First-principles data

When the reaction H* + H* → H2(g) (recombinative desorption) at two bonded surface atoms (Ga-H and P-H) on (110) surface of GaP, otherwise clean (1.25 nm² supercell) is calculated with transition-state theory on rev-vdW-DF2//r2SCAN+rVV10 (remark: r2SCAN+rVV10 missed its lab check on barriers; a higher saddle may lie on the way), the log10 of the rate constant of crossing the barrier in s⁻¹ (400 °C) is 1.6, the log10 of the rate constant of crossing the barrier in s⁻¹ (550 °C) is 3.7 and the log10 of the rate constant of crossing the barrier in s⁻¹ (700 °C) is 5.2. We ran transition-state theory on rev-vdW-DF2//r2SCAN+rVV10 on the reaction O-H* + Ti(OiPr)4 → O-Ti(OiPr)3* + iPrOH (first ligand exchange) on hydroxylated m-HfO2(-111) (2.3 terminal OH, 2.3 bridging OH and 2.3 H2O per nm²) (1.31 nm² surface cell) (remark: r2SCAN+rVV10 missed its lab check on barriers; a higher saddle may lie on the way) and found that its log10 of the rate constant of crossing the barrier in s⁻¹ (from the adsorbed state, 100 °C) is 6.0, its log10 of the rate constant of crossing the barrier in s⁻¹ (from the adsorbed state, 200 °C) is 7.4, its log10 of the rate constant of crossing the barrier in s⁻¹ (from the adsorbed state, 300 °C) is 8.4 and its log10 of the rate constant of crossing the barrier in s⁻¹ (from the adsorbed state, 400 °C) is 9.0. We ran transition-state theory on HSE06-D3(BJ)//r2SCAN+rVV10 with a ωB97M-V cluster correction on the reaction Ga(CH3)2* + H* → GaCH3* + CH4(g) (elimination from an adsorbed fragment; the group's CH3 leaves with the other site's H) at neighbouring atoms of two dimers in one row (Ge-Ga(CH3)2 and Ge-H) on otherwise passivated Si(001)-(2×1):H surface (2.36 nm² supercell) (remark: not checked against measurements) and found that its log10 of the rate constant of crossing the barrier in s⁻¹ (400 °C) is -2.1, its log10 of the rate constant of crossing the barrier in s⁻¹ (600 °C) is 1.3, its log10 of the rate constant of crossing the barrier in s⁻¹ (800 °C) is 3.4 and its log10 of the rate constant of crossing the barrier in s⁻¹ (1000 °C) is 4.8. When the reaction O-Mn(iPr-amd)* + NH3 → O-Mn(NH2)* + HiPr-amd (co-reactant's ligand exchange; following O-H* + Mn(iPr-amd)2 → O-Mn(iPr-amd)* + HiPr-amd; the grafted Mn is bonded to one O and one OH of the surface; iPr-amd = N,N'-diisopropylacetamidinato) on α-cristobalite SiO2(101) with 4.9 single silanols per nm² (1.63 nm² cell) is calculated with transition-state theory on rev-vdW-DF2//r2SCAN+rVV10 (remark: r2SCAN+rVV10 missed its lab check on barriers; a barrierless path may exist), the log10 of the rate constant of crossing the barrier in s⁻¹ (from the adsorbed state, 300 °C) is 5.8 and the log10 of the rate constant of crossing the barrier in s⁻¹ (from the adsorbed state, 400 °C) is 6.8.